8H-silicon carbide, Al at the Si position (site 1 of 4), 12.5% Al
functional: PBE+D3
remark: doubtful
net spin moment of the cell: 0.109 μB
largest spin moment on one atom: 0.055 μB

ordered Mg0.2Zn0.8O (R3m), Mn at the Zn position (site 4 of 4), 1 in 12
functional: DFT-LDA
net spin moment of the cell: 4.938 μB
largest spin moment on one atom: 4.600 μB

In7As6Sb (I-4m2), neutral In monovacancy (site 4 of 4), 28-atom cell
functional: r2SCAN meta-GGA
remark: doubtful
net spin moment of the cell: 0.427 μB
largest spin moment on one atom: 0.042 μB

zinc-blende AlAs (F-43m), neutral Al interstitial, 54-atom cell
functional: r²SCAN0
remark: doubtful
net spin moment of the cell: 1 μB

NaLiGeTeO6 (R3), In substituting for Ge, 1 in 4
functional: DFT (PBEsol)
net spin moment of the cell: 0.999 μB
largest spin moment on one atom: 0.102 μB

ordered In0.25Ga0.375Al0.375N (Pm), neutral In monovacancy (site 1 of 2), 32-atom cell
functional: DFT (PBEsol)
remark: doubtful: the moment doesn't fit the electron count, so bands are partly filled on this k-mesh
net spin moment of the cell: 2.596 μB
largest spin moment on one atom: 0.451 μB

titanium dioxide (TiO2) (I41/amd), In at the Ti position, under +2.4% of biaxial strain in the (001) plane, 1 in 8
functional: PBEsol+U
net spin moment of the cell: 1 μB
largest spin moment on one atom: 0.083 μB

ordered Mg0.5Zn0.5O (P4/mmm), Cu at the Zn position, under -1.5% of biaxial strain in the (001) plane, 1 in 8
functional: DFT-LDA
net spin moment of the cell: 1 μB
largest spin moment on one atom: 0.544 μB

Sc2AlN3 (Immm), Hg at the Al position, under -1.5% of biaxial strain in the (001) plane ({110} on the underlying cubic axes), 1 in 5
functional: AM05
remark: doubtful: the moment doesn't fit the electron count, so bands are partly filled on this k-mesh
net spin moment of the cell: 0.890 μB
largest spin moment on one atom: 0.126 μB

ordered Hf0.5Zr0.5SiO4 (I-4m2), neutral Si monovacancy (site 1 of 2), 36-atom cell
functional: r2SCAN meta-GGA
net spin moment of the cell: 4 μB
largest spin moment on one atom: 0.761 μB

wurtzite GaN (P63mc), neutral N interstitial, 36-atom cell
functional: PBE+D3(BJ)
net spin moment of the cell: 1 μB
largest spin moment on one atom: 0.210 μB

CdZn2O3 (P63mc), neutral Cd monovacancy, 36-atom cell
functional: PBE+D3
remark: doubtful: the moment doesn't fit the electron count, so bands are partly filled on this k-mesh
net spin moment of the cell: 1.75 μB
largest spin moment on one atom: 0.337 μB

scandium aluminate (ScAlO3) (R-3), neutral Sc monovacancy, 40-atom cell
functional: DFT (PBEsol)
net spin moment of the cell: 3 μB
largest spin moment on one atom: 0.470 μB

GeSiN2O (Cc), Al substituting for Ge, 25% Al
functional: r2SCAN meta-GGA
net spin moment of the cell: 1 μB
largest spin moment on one atom: 0.201 μB

ordered In0.5Ga0.5N (I-42d), neutral Ga monovacancy, 32-atom cell
functional: mBJ
net spin moment of the cell: 3 μB
largest spin moment on one atom: 0.542 μB

WSe2, Nb substituting for W in a sheet, 25% Nb
functional: r²SCAN+rVV10
remark: doubtful: the moment doesn't fit the electron count, so bands are partly filled on this k-mesh
net spin moment of the cell: 0.625 μB
largest spin moment on one atom: 0.118 μB

beta-silicon nitride, C at the N position (site 1 of 2), 1 in 16
functional: DFT (PBE)
net spin moment of the cell: 1 μB
largest spin moment on one atom: 0.688 μB

ordered Ge0.5Si2.5N4 (R-3m), Sb at the Ge position, 1 in 4
functional: DFT-LDA
remark: doubtful
net spin moment of the cell: 0.269 μB
largest spin moment on one atom: 0.017 μB

ordered Hf0.75Zr0.25O2 (Pmm2), vanadium at the Hf position (site 1 of 2), 1 in 6
functional: SCAN
remark: doubtful
net spin moment of the cell: 1 μB

HfSnO4 (Pmma), N at the O position (next to 1 Hf and 1 Sn), 12.5% N
functional: DFT-LDA
net spin moment of the cell: 1 μB
largest spin moment on one atom: 0.305 μB

ordered Si0.5Ge0.5 (R3m), Mn at the Si position (next to 1 Ge and 3 Si), under +2.4% of biaxial strain in the (0001) plane ({111} on the underlying cubic axes), 25% Mn
functional: DFT (PBE)
net spin moment of the cell: 3 μB
largest spin moment on one atom: 3.134 μB

TiNb2MoN4 (P-6m2), neutral N monovacancy (next to 3 Mo and 3 Nb), 32-atom cell
functional: DFT (PBE)
remark: doubtful
net spin moment of the cell: 0.880 μB

LiGe2N3 (Cmc21), neutral N monovacancy (3-fold site), 36-atom cell
functional: DFT (PBEsol)
net spin moment of the cell: 1 μB
largest spin moment on one atom: 0.111 μB

ZnN2O6 (Pa-3), Al at the Zn position, 1 in 4
functional: DFT (PBEsol)
net spin moment of the cell: 0.998 μB
largest spin moment on one atom: 0.071 μB

InCrO2Cl2 (Pmm2), Zn substituting for Cr, 1 in 4
functional: rev-vdW-DF2
net spin moment of the cell: 8.002 μB
largest spin moment on one atom: 2.627 μB

ordered In0.5Ga0.5S0.75Se0.25 (P3m1), neutral Ga monovacancy (site 1 of 2), under +1.5% of biaxial strain in the (0001) plane, 32-atom cell
functional: vdW-DF-cx
remark: doubtful
net spin moment of the cell: 0.331 μB
largest spin moment on one atom: 0.024 μB

BaSi6N8 (Imm2), C at the N position (site 1 of 3), 12.5% C
functional: r2SCAN meta-GGA
net spin moment of the cell: 1 μB
largest spin moment on one atom: 0.338 μB

tetragonal zirconia, Nb at the Zr position, 1 in 8
functional: SCAN
net spin moment of the cell: 1 μB
largest spin moment on one atom: 0.849 μB

Hf3ZrSe8 (P2/m), Bi substituting for Se (site 3 of 4), 1 in 16
functional: PBE+D3(BJ)
remark: doubtful
net spin moment of the cell: 0.474 μB
largest spin moment on one atom: 0.102 μB

LaScTa2O8 (P1), P at the O position (site 3 of 8), 1 in 16
functional: DFT (PBEsol)
net spin moment of the cell: 1 μB
largest spin moment on one atom: 0.276 μB

tungsten ditelluride (WTe2), neutral W antisite on the Te site in a sheet, 36-atom cell
functional: DFT (PBEsol)
net spin moment of the cell: 2 μB
largest spin moment on one atom: 0.703 μB

CuAlAsBr (I212121), Pb at the Al position, under -1.6% of biaxial strain in the (001) plane (on the ordered crystal's own axes), 12.5% Pb
functional: LDA+U
remark: doubtful
net spin moment of the cell: 0.168 μB
largest spin moment on one atom: 0.042 μB